Computed values

## RbNa2Th6Mg8P8N6H (space group R3m)
DFT-HSE06 results
computed smallest direct gap: 0.93 eV

## Cu2 Li4 P1 Sb1 (space group #31)
DD-r2SCANH with spin-orbit coupling results
DD-r²SCANH direct–fundamental gap difference Eg,dir − Eg: 0.43 eV

## rhenium aluminum germanide (ReAlGe) (space group #107)
DFT-r2SCAN results
shear modulus of elasticity: 164 GPa
Young's modulus E: 390 GPa

## cesium rubidium palladium germanide (CsRbPdGe2) (space group #51), (001) facet
r2SCAN+rVV10 results
E_vac − E_VBM: 1.66 eV

## iron boride (FeB) (space group #62)
DFT-PBEsol results
enthalpy of formation: -0.44 eV/atom
observed: formation enthalpy -71.2 kJ/mol (orthorhombic)

## lanthanum tungsten nitride (LaWN3) (space group #33), (010) facet
DFT-r2SCAN results
E_vac − E_VBM: 5.33 eV

## Br12 Si1 Zr6 (space group #148)
DFT-HSE06 results
computed smallest direct gap: 0.42 eV

## InGaAs2 (space group Pmc21)
the study of doping limits (r2SCAN, against HSE06's band edges) results
Fermi-level limit for hole doping, measured upward from the top of the valence band: -0.85 eV
n-type pinning energy below the CBM: -0.80 eV

## cesium scandium hafnium telluride (CsSc16Hf6Te36) (space group #146)
r2SCAN+rVV10 results
crystal density: 5.97 g/cm3
formation energy ΔEcp relative to the most competing phases: 49 meV per atom
cohesion energy: 4.63 eV/atom
DOS at the Fermi level: 0.15 per eV per atom

## Co2 La1 O8 Pr1 Sr1 Th1 (space group #99)
DFT-HSE06 results
crystal density: 7.09 g/cm3
formation energy ΔEcp relative to the most competing phases: 40 meV per atom

## CrTi3N4 (space group Pm-3m)
DFT-r2SCAN results
shear modulus of elasticity: 196 GPa
Young's modulus E: 478 GPa

## zinc indium tin nitride (Zn5In2Sn5N12) (space group #8), O replacing N
a hydrogen-like model (on r2SCAN+rVV10's band mass) results
remark: a hydrogen-like estimate
donor transition level of the dopant below the conduction-band minimum: 0.01 eV
min(ET − EV, EC − ET) for the deepest defect level: 0.01 eV

## titanium tantalum molybdenum carbide (Ti2TaMoC4) (space group #194)
DFT-r2SCAN results
bulk modulus K: 306 GPa

## Ge30Sb7 (space group P2/m), (001) surface
RPBE results
remark: relaxed again to a volume 9% larger than its try's
H adsorption energy (RPBE): -0.09 eV
*OH adsorption energy ΔE from RPBE: -0.15 eV
relative adsorption energy Ead(H) − Ead(OH) at the RPBE level: 0.05 eV

## Co3Ir intermetallic (space group #11), (001) facet, slab: large
RPBE results
O adsorption energy (RPBE): 0.57 eV

## (100)-oriented orthorhombic GdAlO3 surface
DFT-r2SCAN results
γ_surf: 1.75 J/m²

## Ba2MgH6 (space group Fm-3m)
r2SCAN+rVV10 results
enthalpy of formation: -0.57 eV/atom

## cesium selenide (Cs2Se2) (space group #55)
r2SCAN+rVV10 results
shear modulus of elasticity: 11 GPa
Young's modulus E: 26 GPa

## Ba6 N6 O1 Os2 (space group #148)
DFT-r2SCAN results
remark: the magnetic order is undecided
net spin moment: 0.13 μB per atom

## Nb3In2C2 (space group P-3m1), (0001) surface
the study of adsorption in HSE06 (starting from r2SCAN's structures) results
E_ads of CO (HSE06): -0.04 eV

## Ru9Zn6GeSb8 (space group Fm-3m)
r2SCAN+rVV10 results
net spin moment: 0.00 μB per atom

## hafnium selenide (Hf2Se) (space group #194)
DFT-r2SCAN results
{0001} Wulff area fraction: 27 %

## beryllium indium oxide (BeIn2O4) (space group #62), (211) facet
DFT-r2SCAN results
γ_surf: 1.54 J/m²

## lead tin oxide (PbSn4O10) (space group #136)
DFT-HSE06 results
computed E_gap: 2.14 eV

## Na12 Nb4 O17 (space group #8)
DFT-HSE06 results
enthalpy of formation: -2.16 eV/atom

## manganese ruthenium antimonide (Mn5Ru6Sb5) (space group #82)
DFT-r2SCAN results
bulk modulus K: 145 GPa

## ScZrBi2 intermetallic (space group #187)
r2SCAN+rVV10 results
enthalpy of formation: -0.64 eV/atom

## Ca1 O24 Ru1 S6 Sn2 (space group #146)
r2SCANh results
computed E_gap: 1.63 eV

## hafnium vanadium oxide (HfV2O7) (space group #59)
r2SCAN+U results
net spin moment: 0.00 μB per atom

## S4 Sc1 Si1 Tl1 (space group #4)
DFT-r2SCAN results
shear modulus of elasticity: 17 GPa
Young's modulus E: 43 GPa

## Al1 As1 O4 (space group #109)
r2SCAN+rVV10 results
electron band mass: 0.36 m0

## scandium titanium nitride (Sc4Ti3N5) (space group #194)
DFT-r2SCAN results
enthalpy of formation: -1.76 eV/atom